one adsorbed Cu atom at an A-type step (square microfacet) of Cu(111) with an alternating Cu–In step edge was studied in r2SCAN+rVV10 (remark: the adatom is metastable, as it's lower once it enters or rearranges the surface; the added element's arrangement is assumed), where its energy at the step's foot relative to the terrace equals -0.704 eV.